Simulation summary

- Ru2Rh9Pt (space group No. 123), neutral vacant rhodium site (VRh) (site 3 of 4), 48-atom cell, from the pure elements: r2SCAN+D3(BJ) formation enthalpy 2.3 eV
- Ca3Ir2Zn3 (space group No. 63), (001)-oriented surface, 14.8 Å film: HSE theoretical band gap 0.0 eV
- VO2(R), lanthanum dopant on a vanadium site (La_V), 1 in 8: r2SCAN-L (remark: doubtful: it includes the strain energy of another functional's geometry) substitutional energy -0.7 eV
- MgGdAg (space group P31m), Y substituting for Gd, 1 in 9: HSE (remark: not the ground state; doubtful: it includes the strain energy of another functional's geometry) substitutional energy -0.1 eV
- MgAl2O4 spinel (space group Fd-3m), Cu substituting for Mg, 1 in 8: r²SCAN (remark: doubtful: the run may have ended in a false, metastable or unconverged electronic or spin state) substitutional energy 5.5 eV
- As3Se2SCl3 (space group No. 146): TASK reciprocal of the direction-averaged inverse hole effective mass 1.283 m0
- Ca2Cu3ZnGa4 (space group P-4m2), Sn substituting for Ga (site 3 of 3), 1 in 16: optB88-vdW electronic density of states near the Fermi level (within about 0.4 eV) 0.409 states/eV per atom
- SrAgBiSe3 (space group No. 11), hafnium dopant on a bismuth site (HfBi), 1 in 4: r²SCAN (remark: doubtful: the moment doesn't fit the electron count, so bands are partly filled on this k-mesh) total spin magnetic moment of the cell 0.555 μ_B, largest atomic spin magnetic moment 0.227 μ_B
- monoclinic Ga2Se3, iodine dopant on a selenium site (ISe) (site 2 of 3), 1 in 30: HSE theoretical largest energy gap near the Fermi level 2.006 eV, theoretical occupied-unoccupied gap 0.000 eV [experiment: undoped Ga2Se3 (β, Cc): band gap = 2.04 eV (77 K, indirect, electroabsorption)]
- TiRh2Au6 (space group No. 71): r²SCAN electronic density of states near the Fermi level (within about 0.4 eV) 0.494 states/eV per atom
- La4Pt3Au (space group No. 25), neutral gold-on-lanthanum antisite defect (AuLa) (next to 7 Pt), 32-atom cell: r²SCAN electronic density of states near the Fermi level (within about 0.4 eV) 0.699 states/eV per atom
- Ti3NbCo4Cu2 (space group No. 38): r²SCAN Debye temperature from elastic constants 436.6 K
- Y2IrNi (space group Fm-3m), (110) surface, 9.5 Å film: r²SCAN work function Φ 3.4 eV
- ZrTaMo2S8 (space group Pmm2), Bi substituting for Mo (site 1 of 2), 1 in 4: HSE06+D3(BJ) substitutional energy 4.1 eV
- Ga3Al4P6As (space group R3m): WC theoretical largest energy gap near the Fermi level 1.051 eV, theoretical occupied-unoccupied gap 1.051 eV
- ZrFe3B2 (space group No. 191): GGA-PBEsol electronic density of states near the Fermi level (within about 0.4 eV) 0.835 states/eV per atom, spin polarization P close to the Fermi level -37.42 %, largest atomic spin magnetic moment 0.904 μ_B
- Mn5Si3-type Zr5Si3, silver dopant on a zirconium site (AgZr) (8-fold site), 1 in 20: r²SCAN electronic density of states near the Fermi level (within about 0.4 eV) 0.518 states/eV per atom
- TaPt5 (space group Cmmm): EAM (force field) V/N 16 Å³/atom
- Ge3Si2 (space group No. 44): r²SCAN unit-cell edge length a 3.938 Å, b lattice parameter 3.940 Å, c 27.85 Å, crystallographic density Dx 4.212 g cm⁻³, mean nearest-neighbour (NN) spacing 2.400 Å, mean nearest-neighbour (NN) distance of germanium for a coordination number of 4 2.423 Å
- Ti10Ga3As3 (space group No. 189), hafnium dopant on a titanium site (HfTi) (next to 2 As, 3 Ga and 10 Ti), 1 in 20: HSE substitutional energy -0.1 eV
- Sr3In2As4 (space group No. 12): SevenNet-l3i5 (machine-learned potential) (remark: without LO-TO splitting) highest phonon wavenumber at q = 0 (without LO–TO splitting) 189 cm⁻¹
- MgPtPdAl (space group No. 216), (110)-oriented surface, 8.7 Å film: HISS electronic density of states near the Fermi level (within about 0.2 eV) 0.297 states/eV per atom
- Hf6O (space group No. 148), neutral hydrogen interstitial (H_i), 28-atom cell: HSE12s electronic density of states near the Fermi level (within about 0.4 eV) 0.412 states/eV per atom
- RbC (space group Pnma), (010) surface, 7.0 Å film: HSE EA 0.8 eV
- Sc3SiSe (space group P21/m): HSE (remark: doubtful: it includes the strain energy of another functional's geometry) formation energy from the elements -1.1 eV atom⁻¹
- Cs2FeF6 (space group No. 164): r²SCAN unit-cell edge length a 6.131 Å, c 5.002 Å, crystallographic density Dx 4.442 g cm⁻³, mean nearest-neighbour (NN) spacing 2.126 Å, shortest interatomic contact 1.845 Å
- Cd4HgZnTe6 (space group No. 8), neutral zinc-on-cadmium antisite defect (ZnCd) (site 2 of 4), 36-atom cell, from the pure elements: r²SCAN formation enthalpy 0.1 eV
- Hf3Se4Te2 (space group P3m1), neutral Se vacancy (site 1 of 4), 36-atom cell, from the pure elements: TM (remark: doubtful: it includes the strain energy of another functional's geometry) formation enthalpy 4.3 eV
- Au2Zn3 (space group No. 43), (100)-oriented surface, 9.2 Å film: r²SCAN mean nearest-neighbour (NN) spacing 2.614 Å, z_max − z_min of the slab's atomic positions 7.331 Å, shortest interatomic contact 2.566 Å
- Hf2ZrCoCu2Al3 (space group Amm2): GGA-PBEsol Debye temperature from elastic constants 389.9 K
- AlB2-type CrB2 (space group No. 191), beryllium dopant on a chromium site (BeCr), 1 in 8: GGA-PBEsol (remark: doubtful) electronic density of states near the Fermi level (within about 0.4 eV) 0.607 states/eV per atom, spin polarization P close to the Fermi level 11.70 %, total spin magnetic moment of the cell 0.561 μ_B, largest atomic spin magnetic moment 1.051 μ_B
- La3ScO6 (space group No. 146): MACE-MPA-0 (machine-learned potential) transverse acoustic velocity vT in polycrystalline form 2.813 km/s, Debye temperature from elastic constants 372.1 K